Computed values

tetragonal Ni4Al(231) surface (space group I4/m, no. 87) by r2SCAN → work function 4.65 eV
tetragonal Nd2MgNi2(310) surface (space group P4/mbm, no. 127), non-spin-polarized by r2SCAN → work function 3.20 eV
Sb3TeSe6 (space group P21/m), (10-2) surface by r²SCAN+rVV10 → work function 4.42 eV
orthorhombic TcFe4(113) surface (space group Fmmm, no. 69) by r2SCAN → work function 4.61 eV
trigonal CoNiSb2(01-12) surface (space group P-3m1, no. 164) by r2SCAN → work function 4.75 eV
rhombohedral Mg2IrCu3(11-23) surface (space group R-3m, no. 166) by r2SCAN → work function 4.15 eV
tetragonal Ta2B(103) surface (space group I4/mcm, no. 140) by r2SCAN → work function 4.03 eV
Dy3Mn2Co7 (space group R-3m), (01-15) surface by r2SCAN → work function 3.41 eV
hexagonal Ru3Os(30-31) surface (space group P63/mmc, no. 194) by r2SCAN → work function 4.94 eV
cubic Mn2VGe(210) surface (space group Fm-3m, no. 225) by r2SCAN → work function 3.98 eV
orthorhombic Tb3Pt2Si3(010) surface (space group Cmcm, no. 63) by r2SCAN → work function 3.20 eV
orthorhombic ZrP2(111) surface (space group Pnma, no. 62) by r²SCAN+rVV10 → work function 4.32 eV
cubic UNi4Zn(110) surface (space group F-43m, no. 216) by r2SCAN → work function 3.89 eV
cubic Mo3Zn2N(110) surface (space group P4132, no. 213) by r²SCAN+rVV10 → work function 4.48 eV
orthorhombic FeCo6Al5(131) surface (space group Cmmm, no. 65) by RPBE → work function 4.25 eV
tetragonal Hf4CoBi2(110) surface (space group I4/mcm, no. 140), non-spin-polarized by r2SCAN → work function 4.75 eV
L12 LaSn3 (space group Pm-3m), (110) surface by r2SCAN → work function 3.85 eV
tetragonal Hf4In5Al(211) surface (space group P4/m, no. 83) by r²SCAN+rVV10 → work function 4.30 eV
anti-CdI2-type Ag2F(01-12) surface by r²SCAN+rVV10 → work function 4.97 eV
orthorhombic Ag5Hg(131) surface (space group Cmmm, no. 65) by r²SCAN+rVV10 → work function 4.53 eV
orthorhombic CaCu(111) surface (space group Cmcm, no. 63) by r2SCAN → work function 3.04 eV
tetragonal CaB4(001) surface (space group P4/mbm, no. 127) by r²SCAN+rVV10 → work function 2.98 eV
orthorhombic Mn6Co5Ge(100) surface (space group Cmmm, no. 65) by r2SCAN → work function 4.39 eV
tetragonal Zr4CuGe(101) surface (space group P4/mcc, no. 124) by r2SCAN → work function 3.47 eV